First-principles data

- Zr3Si3N8 [P-6, hexagonal]: RPBE (remark: doubtful: it includes the strain energy of another functional's geometry) formation energy from the elements -0.9 eV atom⁻¹